Computed values

Within CCSD(T) with measured sublimation enthalpies and rev-vdW-DF2's formation energy of the solid, the reaction Al(CH3CH(CH2)CH3)3(g) + Ru(EtCp)2(g) → RuAl(s) + 2 cyclo[C(CHCH3)CHCHCHCH](g) + 3/2 CH3CH(CH3)CH3(g) + 3/2 CH3C(CH2)CH3(g) + H2(g) is found to have a 298 K reaction enthalpy of 1.54 eV. Within CCSD(T) with measured sublimation enthalpies and rev-vdW-DF2's formation energy of the solid, the reaction TaCp(CO)4(g) + Si2H6(g) → TaSi2(s) + 5/2 C2H4(g) + 4 CO(g) + 1/2 H2(g) is found to have a 298 K reaction enthalpy of 0.18 eV. Within ωB97M-V with measured sublimation enthalpies, the reaction 2 MoOF4(g) + 3 H2(g) → Mo(s) + MoO2F2(g) + 6 HF(g) (remark: this method missed its lab check) is found to have a 298 K reaction enthalpy of 0.27 eV. Within ωB97M(2) with measured sublimation enthalpies and rev-vdW-DF2's formation energy of the solid, the reaction TaBr5(g) + 7/3 [AlI3]2(g) + 7 H2(g) → Al3Ta(s) + 5/3 AlBr3(g) + 14 HI(g) (remark: the same calculation in ωB97M-V missed its lab check) is found to have a 298 K reaction enthalpy of 13.16 eV. Within ωB97M-V with measured sublimation enthalpies and rev-vdW-DF2's formation energy of the solid, the reaction Co(CO)4(g) + 4 SiH3Cl(g) → CoSi2(s) + 2 SiCl2(g) + 4 CO(g) + 6 H2(g) (remark: this method missed its lab check) is found to have a 298 K reaction enthalpy of 1.07 eV. Within ωB97M-V with measured sublimation enthalpies, the reaction Rh(acac)(CO)2(g) + 5 O2(g) → Rh(s) + 7 CO2(g) + 7/2 H2(g) (acac: acetylacetonate) (remark: this method missed its lab check) is found to have a 298 K reaction enthalpy of -21.59 eV. the reaction Ir(C2H4)2Cp(g) + 49/4 O2(g) → Ir(s) + 9 CO2(g) + 13/2 H2O(g) was studied in ωB97M(2) with measured sublimation enthalpies (remark: the same calculation in ωB97M-V missed its lab check), where its 298 K reaction enthalpy equals -53.67 eV. Within ωB97M(2) with measured sublimation enthalpies and rev-vdW-DF2's formation energy of the solid, the reaction MoBr4(gas) + 2 Si2H6(gas) ⟶ MoSi2(solid) + 2 SiBr2(gas) + 6 H2(gas) (remark: the same calculation in ωB97M-V missed its lab check) is found to have a 298 K reaction enthalpy of -2.14 eV. Within ωB97M(2) with measured sublimation enthalpies, the reaction Ru(C6H6)(tmm)(g) + 11/2 O2(g) → Ru(s) + C6H6(g) + 4 CO2(g) + 3 H2O(g) (tmm: trimethylenemethane) (remark: the same calculation in ωB97M-V missed its lab check) is found to have a 298 K reaction enthalpy of -25.12 eV. the reaction 2 Ru(dmbd)(CO)3(g) + 3 SiH2I2(g) → Ru2Si3(s) + 6 C2H2(g) + 6 CO(g) + 7 H2(g) + 3 I2(g) (dmbd: 2,3-dimethylbutadiene) was studied in ωB97M(2) with measured sublimation enthalpies and rev-vdW-DF2's formation energy of the solid (remark: the same calculation in ωB97M-V missed its lab check), where its 298 K reaction enthalpy equals 19.25 eV. the reaction NbI5(g) + 17/3 SiH4(g) → NbSi2(s) + 2/3 SiHI3(g) + 3 SiH3I(g) + 13/2 H2(g) was studied in ωB97M(2) with measured sublimation enthalpies and rev-vdW-DF2's formation energy of the solid (remark: the same calculation in ωB97M-V missed its lab check), where its 298 K reaction enthalpy equals -2.63 eV. the reaction Co(iPr-dad)2(g) + Si2Cl6(g) → CoSi(s) + 4 CH3CHCH2(g) + SiCl2(g) + 4 HCN(g) + 4 HCl(g) (iPr-dad: 1,4-diisopropyl-1,4-diazabutadiene) was studied in ωB97M-V with measured sublimation enthalpies and rev-vdW-DF2's formation energy of the solid (remark: this method missed its lab check), where its 298 K reaction enthalpy equals 9.72 eV. Within CCSD(T) with measured sublimation enthalpies and rev-vdW-DF2's formation energy of the solid, the reaction TiI4(g) + 4/3 Si3H8(g) → TiSi2(s) + 2 SiI2(g) + 16/3 H2(g) is found to have a 298 K reaction enthalpy of 1.73 eV. the reaction 13/3 [Al(CH3)2Cl]2(g) + TiI4(g) → Al3Ti(s) + 13/3 Al(CH3)Cl2(g) + 4/3 AlI3(g) + 13 CH3(g) was studied in ωB97M-V with measured sublimation enthalpies and rev-vdW-DF2's formation energy of the solid (remark: this method missed its lab check), where its 298 K reaction enthalpy equals 27.34 eV. Within CCSD(T) with measured sublimation enthalpies and rev-vdW-DF2's formation energy of the solid, the reaction Ni(CH2CHCH2)Cp(g) + SiH3CH3(g) → NiSi(s) + CpH(g) + CH3CHCH2(g) + 1/2 H2(g) + CH3(g) is found to have a 298 K reaction enthalpy of 0.30 eV. Within ωB97M-V with measured sublimation enthalpies and rev-vdW-DF2's formation energy of the solid, the reaction WOCl4(g) + 2 SiCl4(g) + 7 H2(g) → WSi2(s) + 12 HCl(g) + H2O(g) (remark: this method missed its lab check) is found to have a 298 K reaction enthalpy of 5.25 eV. Within CCSD(T) with measured sublimation enthalpies and rev-vdW-DF2's formation energy of the solid, the reaction Rh(C2H4)2Cp(g) + Al(N(CH3)2)3(g) → RhAl(s) + CpH(g) + 2 CH3NCH2(g) + 2 C2H4(g) + HCN(g) + H2(g) + CH4(g) is found to have a 298 K reaction enthalpy of 1.90 eV. Within ωB97M(2) with measured sublimation enthalpies and rev-vdW-DF2's formation energy of the solid, the reaction 2 Co(Me-amd)2(g) + 11 AlH3(N(CH3)3)(g) → Co2Al9(s) + 2 AlH2(Me-amd)(g) + 11 N(CH3)3(g) + 2 CH3CN(g) + 2 HCN(g) + 31/2 H2(g) + 2 CH4(g) (Me-amd: N,N'-dimethylacetamidinate) (remark: the same calculation in ωB97M-V missed its lab check) is found to have a 298 K reaction enthalpy of -2.79 eV. the reaction Al(CH3CH(CH2)CH3)3(g) + Ni(PF3)4(g) → NiAl(s) + 3 CH3C(CH2)CH3(g) + 4 PF3(g) + 3/2 H2(g) was studied in ωB97M(2) with measured sublimation enthalpies and rev-vdW-DF2's formation energy of the solid (remark: the same calculation in ωB97M-V missed its lab check), where its 298 K reaction enthalpy equals 4.48 eV. the reaction 1/2 [Cu(iPr-amd)]2(g) + 7/2 [Al(CH3)2Cl]2(g) + 7/2 H2(g) → CuAl2(s) + Al(iPr-amd)(CH3)2(g) + 4 Al(CH3)3(g) + 7 HCl(g) (iPr-amd: N,N'-diisopropylacetamidinate) was studied in ωB97M(2) with measured sublimation enthalpies and rev-vdW-DF2's formation energy of the solid (remark: the same calculation in ωB97M-V missed its lab check), where its 298 K reaction enthalpy equals 10.95 eV. the reaction Ru(chd)(CO)3(g) + 6 Al(CH3)3(g) → RuAl6(s) + chd(g) + 3 CO(g) + 18 CH3(g) (chd: 1,3-cyclohexadiene) was studied in CCSD(T) with measured sublimation enthalpies and rev-vdW-DF2's formation energy of the solid, where its 298 K reaction enthalpy equals 30.01 eV. Within ωB97M-V with measured sublimation enthalpies and rev-vdW-DF2's formation energy of the solid, the reaction 3 Ir(acac)3(g) + 10 SiH3Cl(g) → Ir3Si5(s) + 9/2 CH3CHCH2(g) + 5 SiCl2(g) + 9 CH2CO(g) + 9/2 C2H4(g) + 9/2 CO2(g) + 15 H2(g) (acac: acetylacetonate) (remark: this method missed its lab check) is found to have a 298 K reaction enthalpy of 14.89 eV. the reaction RuCp2(g) + SiCl4(g) + 7 H2(g) → RuSi(s) + 5 C2H4(g) + 4 HCl(g) was studied in ωB97M(2) with measured sublimation enthalpies and rev-vdW-DF2's formation energy of the solid (remark: the same calculation in ωB97M-V missed its lab check), where its 298 K reaction enthalpy equals 2.55 eV.